Calculated properties

## CrMn2Ni (Fm-3m), +2.4% biaxial strain in the (001) plane
PBEsol results
remark: doubtful
total magnetic moment per atom: 1.04 μ_B/atom

## GaSiTa6 (Pm-3)
PET-OMat-S (machine-learned potential) results
GH: 52.34 GPa
isotropic Young's modulus in the Voigt–Reuss–Hill (VRH) scheme: 143.6 GPa
c11: 253.1 GPa
c12: 152.6 GPa
c44: 53.77 GPa
polycrystalline Poisson's ratio ν (Hill average): 0.371